First-principles data

Formula  Symmetry  Method  Volume [Å³/atom]
NpAg$_{2}$Rb$_{2}$Te$_{4}$  #12  r²SCAN+rVV10  33.0